Computed values

SevenNet-0+D3(BJ) (machine-learned potential) predicts that Mg2PBr (R3m) has an average volume per atom of 25.7 Å^3/atom.

r2SCAN meta-GGA predicts that Zr2Fe (I4/mcm) (+0.5% axial strain in the [100] direction) has a lowest zone-center optical phonon frequency (negative if imaginary) of 77.83 cm⁻¹.

DFT (PBE) predicts that WPO5 (Pnma) has a calculated band gap of 0.00 eV.

SevenNet-0+D3(BJ) (machine-learned potential) gives LiBiTi2O6 (P4/mmm) an elastic stiffness c44 of 47.96 GPa, a Poisson's ratio ν_H in the Hill approximation of 0.331, a longitudinal sound speed in the polycrystalline material of 6.895 km/s, a polycrystalline shear wave velocity of 3.463 km/s and a Debye temperature from elastic wave velocities of 511.6 K.

PET-MAD-S 1.6 (machine-learned potential) gives LiCu3In2 (P-3m1) a VRH shear modulus G of 12.93 GPa, a Hill-averaged Young's modulus of 36.35 GPa, an elastic stiffness c11 of 70.38 GPa, an elastic stiffness c12 of 61.97 GPa, an elastic stiffness c13 of 48.27 GPa and an elastic stiffness c33 of 132.5 GPa.

PBE+D3(BJ) gives InPS2Te2 (C2) ((001) biaxial strain, ε = -2%) a hole conductivity effective mass (directional harmonic mean) of 0.663 m0, an energy difference ΔE with respect to the unstrained lattice of 2.560 meV per atom and a half-trace of the in-plane stress tensor (compression negative) of -0.707 GPa.

PBE+D3 gives Al4As3PO16 (I-4) (-1.5% uniaxial strain along [001]) a calculated lowest direct bandgap of 4.498 eV.

DFT (PBE) gives LaCu2InO4 (C2/m) an average volume per atom of 16.4 Å^3/atom.

EAM (force field) predicts that PdFe2 (P63/mmc) (remark: without LO-TO splitting) has a highest Γ-point phonon frequency of 255 cm⁻¹.

r2SCAN meta-GGA gives Cs3CuCrO4 (Amm2) a net magnetic moment μ of 0.33 μB per atom.

DFT (PBEsol) gives HfCrN2 (P-3m1) a formation energy of -1.02 eV per atom.

PET-OMAD-S (machine-learned potential) gives VW3 (Cmmm) ((010) biaxial strain, ε = +2.4%) an energy difference ΔE with respect to the unstrained lattice of 20.45 meV per atom and a half-trace of the in-plane stress tensor (compression negative) of 8.750 GPa.

DFT (PBE) gives ZrSi7C8 (P3m1) (remark: without LO-TO splitting) a highest Γ-point phonon frequency of 910 cm⁻¹.

DFT (PBEsol) gives Na2SrCdSb2 (Pmc21) an average volume per atom of 28.7 Å^3/atom.

DFT (PBEsol) predicts that ordered MgHf0.5Ti0.5O3 (P4/mmm) has an electron band mass of 0.28 m0.

PET-MAD-S 1.6 (machine-learned potential) gives a 2D slab of Bi2Se3 (ε_biax = +1% in plane) an energy difference ΔE with respect to the unstrained lattice of 1.379 meV per atom and an average in-plane stress σ_2D (+ tensile, − compressive) of 0.717 N/m.